Computed values

Compound & Symmetry & Functional & V/N [Å³/atom] \\
\hline
BaNi2TeO8 & P1 & r²SCAN+U & 14.3 \\